Computed values

## amorphous SiO2 with 4.1 OH per nm², reaction Ru(tmm)(CO)3 → Ru(tmm)(CO)2* + CO (Ru(tmm)(CO)3 = tricarbonyl(trimethylenemethane)ruthenium) at a full inhibitor layer of HCOOH (bound by HCOOH + OH* → CHO2* + H2O; 4.1 per nm²), less one molecule per cell,, 1.45 nm² cell, gas at 10 Pa
transition-state theory on ωB97M-V//r2SCAN+rVV10 results
remark: not checked against measurements; one patch of a glass that a learned potential made; the slab has a lower form; with estimated vibrations
log10 of net reaction events per site per second at 150 °C, disregarding competing reactions: -15.0
log10 of net reaction events per site per second at 250 °C, disregarding competing reactions: -12.5
log10 of net reaction events per site per second at 350 °C, disregarding competing reactions: -10.7

## clean (0001) facet of Ru, reaction Ru(tmm)(CO)3 → Ru(tmm)(CO)2* + CO* (Ru(tmm)(CO)3 = tricarbonyl(trimethylenemethane)ruthenium) at a full inhibitor layer of methanethiol (bound by MeSH → CH3S* + ½ H2; 6.3 per nm²), less one molecule per cell,, supercell area 1.57 nm², p_gas = 10 Pa
transition-state theory on r2SCAN+rVV10 results
remark: not checked against measurements; a spectator ligand has slipped on or left its metal; from a constrained structure, not a true saddle; the inhibitors move aside, over an unknown barrier; the top may be a constrained point on the way into the layer; with estimated vibrations
log10 of net reaction events per site per second at 150 °C, disregarding competing reactions: -9.0
log10 of net reaction events per site per second at 250 °C, disregarding competing reactions: -7.6
log10 of net reaction events per site per second at 350 °C, disregarding competing reactions: -6.6

## clean (110) facet of W, reaction [C5H7O2]* + MoOF4 → F* + [C5H7O2]MoOF3* at a full inhibitor layer of acetylacetone (enol) (bound by Hacac → C5H7O2* + ½ H2; 2.7 per nm²), supercell area 1.48 nm², p_gas = 10 Pa
transition-state theory on r2SCAN+rVV10 results
remark: not checked against measurements; an unconfirmed saddle; the adsorbed precursor is ionized, so this holds only at about one per cell; the product can fall back, so it assumes a further step that takes 1 s; with estimated vibrations
log10 of net reaction events per site per second at 250 °C, disregarding competing reactions: -9.1
log10 of net reaction events per site per second at 400 °C, disregarding competing reactions: -10.1
log10 of net reaction events per site per second at 550 °C, disregarding competing reactions: -10.8

## amorphous Si3N4 with 4.3 NH2 and 4.3 NH per nm², reaction N-H* + SiMe(NMe2)3 → N-SiMe(NMe2)2* + HNMe2 (SiMe(NMe2)3 = tris(dimethylamino)(methyl)silane), 1.16 nm² cell, gas at 10 Pa
transition-state theory on ωB97M-V//r2SCAN+rVV10 results
remark: r2SCAN+rVV10 missed its lab check on sticking probabilities; its edge-sharing tetrahedra may be unusually reactive; one patch of a glass that a learned potential made; the slab has a lower form
log10 of net reaction events per site per second at 150 °C, disregarding competing reactions: -13.1
log10 of net reaction events per site per second at 250 °C, disregarding competing reactions: -11.3
log10 of net reaction events per site per second at 350 °C, disregarding competing reactions: -10.1
log10 of net reaction events per site per second at 450 °C, disregarding competing reactions: -9.2

## amorphous HfO2 with 6.7 OH per nm², reaction O-H* + HfCp2Cl2 → O-Hf(C5H5)Cl2* + CpH (HfCp2Cl2 = dichlorobis(cyclopentadienyl)hafnium) at a full inhibitor layer of acetylacetone (enol) (bound by Hacac + OH* → C5H7O2* + H2O; 3.3 per nm²), 1.19 nm² cell, gas at 10 Pa
transition-state theory on r2SCAN+rVV10 results
remark: not checked against measurements; from a constrained structure, not a true saddle; one patch of a glass that a learned potential made; the final products' energy is unknown; with estimated vibrations
log10 of net reaction events per site per second at 150 °C, disregarding competing reactions: -41.9
log10 of net reaction events per site per second at 250 °C, disregarding competing reactions: -34.4
log10 of net reaction events per site per second at 350 °C, disregarding competing reactions: -29.2

## a-Al₂O₃ with an OH site density of 7.2 sites/nm², reaction OH* + tBuCOOH → O2CtBu* + H2O (tBuCOOH = pivalic acid), supercell area 1.11 nm², p_gas = 10 Pa
transition-state theory on r2SCAN+rVV10 results
remark: this method missed its lab check on sticking probabilities; includes a surface proton's move; one patch of a glass that a learned potential made; other bonds change too; the slab has a lower form; with estimated vibrations
log10 of net reaction events per site per second at 150 °C, disregarding competing reactions: 1.1
log10 of net reaction events per site per second at 250 °C, disregarding competing reactions: 3.8
log10 of net reaction events per site per second at 350 °C, disregarding competing reactions: 4.0
log10 of net reaction events per site per second at 450 °C, disregarding competing reactions: 3.8